DFT results

1. Heusler MnCo2Ge, biaxially strained by -3% in the (001) plane: PBEsol volume per atom 11 Å³ per atom
2. CsNa2As (R3m): AM05 volume per atom 37 Å³ per atom
3. C6Cl2As2S4 (P2_1/c): rVV10 volume per atom 21 Å³ per atom
4. H2CdF4 (C2/m), at 5 GPa: r²SCAN volume per atom 10 Å³ per atom